r2SCAN predicts that a neutral missing S atom (v_S) in orthorhombic CdMg2S3 (#36) (S-rich conditions) has an E_f of 3.6 eV.
r2SCAN gives a neutral O vacancy in NaYZnWO6 (P21) (O-rich) an E_f of 5.3 eV.
PBEsol gives a neutral O vacancy in Bi6SbO12 (R-3) (O-rich) an E_f of 0.1 eV.
r2SCAN+rVV10 predicts that a neutral Te vacancy in AgCuHgSnTe4 (I-4) (Te-rich) has an E_f of 1.6 eV.
r2SCAN gives a neutral N vacancy in LiMgN (Pnma) (N-rich) an E_f of 4.9 eV.
r2SCAN gives a neutral missing N atom (v_N) in orthorhombic CoZr3N (#63) (N-rich conditions) an E_f of 4.3 eV.
r2SCAN predicts that a neutral missing Al atom (v_Al) in triclinic AlGa2AsSe3 (#1) (Al-rich conditions) has an E_f of 3.9 eV.
r2SCAN gives a neutral In vacancy in InZr4N3 (P63/mmc) (In-rich) an E_f of 2.7 eV.